Simulation summary

Compound & Space group & Theory & Result \\
\hline
WTaN$_2$ & P$\bar{6}$m2, no. 187 & DFT-PBEsol & room-temperature resistivity 26.8 μΩ-cm \\
K2NiF4-type MgK$_2$F$_4$ & - & rev-vdW-DF2 & net magnetic moment μ 0.00 μB/atom \\
PdLi$_2$As$_2$ & I4$_1$/amd, no. 141 & linear response in r2SCAN & electron-phonon interaction constant λ 0.63 \\
PaLiN$_2$ & R$\bar{3}$m, no. 166 & optB86b-vdW & formation enthalpy -1.51 eV atom⁻¹ \\